Simulation summary

| Compound | Symmetry | System | Functional | Computed E_gap [eV] |
|---|---|---|---|---|
| MnCu2SbS4 | No. 42 | moments aligned in the same direction | HSE | 0.0 |